Simulation summary

- Sr<sub>2</sub>TeI<sub>2</sub> (space group P-3m1, #164), +2% biaxial strain in (0001), no Poisson relaxation: vdW-DF-cx computed smallest direct gap 3.581 eV
- Ga<sub>6</sub>P<sub>2</sub>As<sub>3</sub>Sb (space group P-4m2, #115): GGA-PBEsol volume 22.7 Å³ per atom
- Ba<sub>2</sub>BiO<sub>6</sub> (space group Fm-3m, #225): r²SCAN (remark: doubtful: a missing or small moment may come from starting with too little spin, or none) density of states within about 0.2 eV of the Fermi level 1.317 states/eV per atom
- RbInSnBr6 (space group P312): GGA-PBEsol shear modulus (Hill average) 3.16 GPa, Young's modulus (Hill average) 8.65 GPa, elastic constant C11 21.28 GPa, elastic constant C12 15.88 GPa, elastic constant C13 8.43 GPa
- W2CuRh (space group Pmm2): r²SCAN density 15.60 g/cm³, mean distance to the nearest neighbour 2.676 Å, lattice constant a 2.705 Å, lattice constant b 4.378 Å, lattice constant c 4.801 Å, mean distance from the Cu site to its 12 nearest neighbours 2.711 Å
- K<sub>2</sub>TlTaSe<sub>4</sub> (space group I-42m, #121): GGA-PBEsol (remark: without LO-TO splitting) top optical phonon 270 cm⁻¹
- TaMoPd2 (space group Cmmm): HSE computed band gap 0.00 eV
- Br6 K2 Rb1 Sc1 (space group R3, no. 146): r²SCAN volume 37.8 Å³ per atom
- BaAu<sub>2</sub>SnS<sub>2</sub>Se<sub>2</sub> (space group C2, #5): HSE computed smallest direct gap 2.058 eV
- Rb<sub>2</sub>AgRhH<sub>6</sub> (space group P-3m1, #164), under biaxial strain of -4.5% in the (0001) plane: HSE12s computed band gap 3.49 eV
- NaLi2P (space group Fm-3m): r²SCAN hole mass (harmonic mean over directions) 0.399 m_e
- Rb<sub>2</sub>TeO<sub>2</sub>F<sub>4</sub> (space group I4/m, #87): r²SCAN lowest optical phonon at the zone centre (negative if imaginary) 59.61 cm⁻¹, mean electronic relative permittivity 2.115, long-wavelength refractive index (mean over directions) 1.454, birefringence (extraordinary less ordinary index) 0.044
- Cu<sub>3</sub>TaS<sub>3</sub>Se (space group R3m, #160), lattice fixed to that of Cu<sub>3</sub>VS<sub>3</sub>Se: r²SCAN mean distance to the nearest neighbour 2.319 Å, mean distance from the Ta site to its 4 nearest neighbours 2.341 Å
- MoNi (space group Pmma, #51): GGA-PBEsol volume 12.7 Å³ per atom
- LuScB<sub>2</sub>O<sub>6</sub> (space group R-3, #148): DD-RSH-CAM computed smallest direct gap 9.107 eV
- Cu2CdGeSSe3 (space group Cm): r²SCAN hole mass (harmonic mean over directions) 0.170 m_e